Simulation summary

Zn2OSe (I-42d); py-sc-fermi, on r²SCAN's energies with HSE06's band edges; electron chemical potential at room temperature measured from the top of the valence band: 0.76 eV; log10 valence-band hole density (cm⁻³, T = 300 K): 7.8; log10 of the dissolved acceptor concentration in cm⁻³: 19.0
HoCoC(102) slab (P42/mmc); r2SCAN meta-GGA; energy of adsorption of H2O (r²SCAN meta-GGA): -1.21 eV; energy of adsorption of NH3 (r²SCAN meta-GGA): -0.97 eV; adsorption energy of H2O relative to that of NH3 at the r²SCAN level: -0.234 eV
HoNiSi (Pnma); r2SCAN meta-GGA (remark: 4f levels left out); calculated bandgap: 0.00 eV
CuMg2AlSe4 (Pmn21), (110) surface; r²SCAN+rVV10; IP: 5.39 eV